According to DFT-PBEsol, rhombohedral ZrSiC$_{2}$ (No. 160) (uniaxial strain ε = +1.5% along [0001]) (remark: doubtful) has an orientationally averaged electronic relative permittivity ε$_{r}$,∞ of 15.07 and a long-wavelength refractive index n$_{∞}$ averaged over polarisation directions of 3.882. According to DFT-r2SCAN, β-Ge3N4 (P63/m) has an orientationally averaged electronic relative permittivity ε$_{r}$,∞ of 4.806. At the PBE+D3(BJ) level, orthorhombic BeBrF (No. 46) shows an orientationally averaged electronic relative permittivity ε$_{r}$,∞ of 2.374 and a long-wavelength refractive index n$_{∞}$ averaged over polarisation directions of 1.541. According to DFT-PBEsol, cubic Na$_{3}$NbS$_{4}$ (No. 215) has an orientationally averaged electronic relative permittivity ε$_{r}$,∞ of 2.373, a long-wavelength refractive index n$_{∞}$ averaged over polarisation directions of 1.540 and a birefringence (n$_{e}$ − n$_{o}$) of 0.000.